DFT results

With MS-PBEl, we obtain for MnMoPtNi [Pmmm] (remark: doubtful: it includes the strain energy of another functional's geometry) a formation energy from the elements of -0.20 eV/atom. Calculations on Ti$_{2}$MoAl$_{3}$ [Cmmm] with RPA@r2SCAN yield a formation energy from the elements of -0.34 eV/atom.